{"compound": "Zr5Pb3P", "space_group": "P6_3/mcm, no. 193", "method": "a learned potential, at 300 K with vibrations, on a structure that the potential relaxed and DFT didn't", "MLIP atomic volume at 300 K with phonon contributions [Å³/atom]": 21.49}
{"compound": "K2Na7Lu3Si6O21", "space_group": "P6_3/m, no. 176", "method": "a learned potential, at 300 K with vibrations, on a structure that the potential relaxed and DFT didn't", "MLIP atomic volume at 300 K with phonon contributions [Å³/atom]": 13.78}
{"compound": "Zr5IrBi3", "space_group": "P63/mcm", "method": "a learned potential, at 300 K with vibrations, on a structure that the potential relaxed and DFT didn't", "MLIP atomic volume at 300 K with phonon contributions [Å³/atom]": 22.01}
{"compound": "Nd3Eu3B5O15", "space_group": "P63mc", "method": "a learned potential, at 300 K with vibrations, on a structure that the potential relaxed and DFT didn't", "MLIP atomic volume at 300 K with phonon contributions [Å³/atom]": 12.64}